First-principles data

Formula & Space group & System & Method & Vacuum work function [eV] \\
\hline
Co2Pt5Ni3 & C2/m & (100) surface, 8.1 Å film & r²SCAN & 4.59 \\